[r²SCAN] Ba3Pd8Ag (R3m): mean Bader charge (Ba) = 1.20 e, mean Bader charge (Pd) = -0.46 e, mean Bader charge (Ag) = 0.06 e
[r²SCAN] zircon-type PrVO4: mean Bader charge (Pr) = 2.31 e, mean Bader charge (V) = 2.26 e, mean Bader charge (O) = -1.14 e
[r²SCAN] NiPd2Pt (P4/mmm): mean Bader charge (Ni) = 0.34 e, mean Bader charge (Pd) = -0.08 e, mean Bader charge (Pt) = -0.19 e
[r²SCAN] Ca2Ir3Ge5 (Ibam): mean Bader charge (Ca) = 1.42 e, mean Bader charge (Ir) = -1.11 e, mean Bader charge (Ge) = 0.10 e